Computed values

Q: What does r²SCAN with HSE06 band edges give for Lu on Sn's site in Lu2Sn2O7 in Fd-3m (in the growth that favours it most) (remark: further charges may be stable)?
A: The formation energy E_f of the defect with charge +1 for a Fermi level at the top of the valence band is 2.31 eV and the formation energy E_f of the defect with charge -1 for a Fermi level at the top of the valence band is 3.37 eV.

Task: estimate the r²SCAN with HSE06 band edges result for P at the C position in 2H-SiC (at the chemical potential limit most favorable to the defect) (remark: further charges may be stable).
Answer: formation energy E_f of the defect with charge +1 for a Fermi level at the top of the valence band 0.08 eV and formation energy E_f of the defect with charge 0 for a Fermi level at the top of the valence band 3.20 eV